Computed values

With HSE06 on r2SCAN geometries (VASP), we obtain for substitutional Al on the In site at the (111) intrinsic stacking fault in InP (indium monophosphide) (F-43m) (charge state 0) (remark: not checked against measurements) a segregation energy at the site closest to the fault plane (negative = bound) of 0.010 eV and a ΔE_seg (most favorable site near the fault, negative = segregation favored) of -0.004 eV.
With r2SCAN-D4/SMD//B3LYP-D4, we obtain for solution-phase Si–Cl scission by HF (halogen-etched silicon model cluster Si(SiH3)3–Cl, water as solvent) (microsolvated by 3 extra waters, 1 mol/L etchant, associative route) (remark: this method missed its lab check) a G(reactant complex) − G(separated reactants) at 25 °C of 28.4 kJ/mol, a ΔG of TS1 for Si-F bond formation at 25 °C with respect to the separate reactants of 31.7 kJ/mol, a ΔG(INT) vs. separated reactants (adduct, 25 °C) of 18.6 kJ/mol and a G_rel of the product complex (25 °C, reference: infinitely separated reactants) of -4.3 kJ/mol.
Calculations on an In atom (bonded to 5 O; 2.63 Å from the defect) at interstitial H (charge +1; as a hydroxyl; nearest metals In at 2.6 Å, In at 2.7 Å, Zn at 3.0 Å, Zn at 3.6 Å and Zn at 3.8 Å) in reduced-density amorphous InGaZnO4 (ρ = 4.75 g cm⁻³) with LAK on r2SCAN geometries (remark: such values missed their lab check, which had only other elements; a learned potential made the glass) yield a ¹¹⁵In nuclear quadrupole coupling constant (C_Q) of 316 MHz.
Calculations on the gas-phase dissociation CH2FCl → CH2F + Cl with ωB97M-V//ωB97X-D3(BJ) (remark: not checked against measurements) yield a BDE at 0 K of 3.63 eV.
Calculations on the decomposition AlH3F* → AlH2F* + H* over Al-terminated γ-TiAl(110) with rev-vdW-DF2 (remark: this method missed its lab check; a bond is so stretched that an adsorbate may be little more than its pieces) yield a transition-state energy relative to the adsorbed reactant of 0.24 eV.
Calculations on triisobutylaluminium adsorbed on amorphous SiO2 surface bearing 4.1 OH groups per nm² (cell footprint 1.45 nm²) with transition-state theory on HSE06-D3(BJ)//r2SCAN+rVV10 (remark: not checked against measurements; one patch of a glass that a learned potential made; the slab has a lower form) yield an Arrhenius E_a for molecular desorption at 250 °C of 1.46 eV, a log10 of the rate constant for non-dissociative desorption in s⁻¹ at 150 °C of 2.0, a log10 of the rate constant for non-dissociative desorption in s⁻¹ at 250 °C of 5.4, a log10 of the rate constant for non-dissociative desorption in s⁻¹ at 350 °C of 7.6 and a log10 of the rate constant for non-dissociative desorption in s⁻¹ at 450 °C of 9.2.
With rev-vdW-DF2//r2SCAN+rVV10, we obtain for atomic H adsorbed on AlN(10-10), with one F on each top Al and one H on each top N (coverage 1.08 per nm²) (remark: not checked against measurements) an adsorption energy, negative when adsorption is favourable of -0.10 eV and an adsorption energy relative to ½ H2 of 2.33 eV.
With PW6B95-D3(BJ)//ωB97X-D3(BJ), we obtain for the vapor-phase conversion of WF6 to W(N(CH3)2)F5 by ligand exchange with SiH3N(CH3)2 (byproduct SiH3F) (remark: not checked against measurements) a ΔH of reaction at 298 K of -68.2 kJ/mol.